{"formula": "Co10SiGe", "sg": "Imm2", "xc": "N12", "average DOS within approximately ±0.4 eV of the Fermi level [states/eV per atom]": 1.321, "electron spin polarization in an energy window around E_F [%]": -46.64, "maximum site-projected spin moment [μB]": 1.237}
{"formula": "La2Ta3NbRu6", "sg": "I4mm", "xc": "HSE03", "average DOS within approximately ±0.4 eV of the Fermi level [states/eV per atom]": 0.468}
{"formula": "YPdHgGe2", "sg": "F222", "xc": "GGA-PBEsol", "average DOS within approximately ±0.4 eV of the Fermi level [states/eV per atom]": 0.276, "maximum phonon frequency at Γ (simulation cell) [cm-1]": 283.0}
{"formula": "AgSO₄", "sg": "No. 2", "case": "(010) biaxial strain, ε = -3%", "xc": "WC", "average DOS within approximately ±0.4 eV of the Fermi level [states/eV per atom]": 0.341, "E(ε) − E(0) [meV atom⁻¹]": 4.049, "average in-plane stress (σ_xx + σ_yy)/2 (tensile > 0) [GPa]": -1.599}
{"formula": "Hf3ScTi4Sb4", "sg": "I4mm", "xc": "LDA", "average DOS within approximately ±0.4 eV of the Fermi level [states/eV per atom]": 0.680}
{"formula": "HfHgLaSb₃", "sg": "No. 11", "xc": "r²SCAN", "average DOS within approximately ±0.4 eV of the Fermi level [states/eV per atom]": 0.338}
{"formula": "TaPd2", "sg": "C2/m", "xc": "WC", "average DOS within approximately ±0.4 eV of the Fermi level [states/eV per atom]": 0.593}
{"formula": "WMo₅H₆", "sg": "No. 189", "xc": "r²SCAN+SOC", "average DOS within approximately ±0.4 eV of the Fermi level [states/eV per atom]": 0.430, "E_mix (ref. WH and MoH, both P63/mmc) [meV atom⁻¹]": 0.526}